DFT results

tungsten molybdenum telluride (WMo3Te8) (P-6m2, #187), uniaxial strain ∥ [11-20]: -1%; rVV10; energy relative to the unstrained cell: 0.899 meV/atom; uniaxial stress, positive in tension: -1.105 GPa